DFT-r2SCAN run on fluorinated (-111)-oriented surface of monoclinic-phase HfO2 with fluorine at 18.3 atoms per square nanometre, one impact of a neutral 25 eV Br atom, incident at 0° to the surface normal, trajectory 1.14 Å from F (height 1.0 Å above the top) and 1.30 Å from Hf (depth 0.5 Å below the top), 0 K slab (remark: not checked against measurements; one trajectory, not a mean; too near zero to tell its sign) finished: E(relaxed slab) + E(departed species at rest) − E(initial slab) − E(free projectile) = -0.01 eV
PBEsol on r²SCAN geometries run on partially F-exchanged H–Si(100)-(2×1), one H per dimer atom before 3.4 exchanges of H for F per nm², one impact of a neutral 25 eV Ar atom, incident at 0° to the surface normal, trajectory 1.44 Å from F (height 1.5 Å above the top) and 1.75 Å from a top-level Si, 0 K slab (remark: not checked against measurements; one trajectory, not a mean) finished: E(relaxed slab) + E(departed species at rest) − E(initial slab) − E(free projectile) = 2.21 eV
DFT-r2SCAN run on a-Si3N4 with F and NH (rearranged structure), one impact of a neutral 50 eV Ar atom, incident at 75° from the normal, on a line that passes 0.80 Å from H 0.7 Å above the top and 1.53 Å from N at the top, slab at 0 K (remark: not checked against measurements; a longer run might end differently; one trajectory, not a mean; a learned potential made the glass) finished: E(relaxed slab) + E(departed species at rest) − E(initial slab) − E(free projectile) = 2.88 eV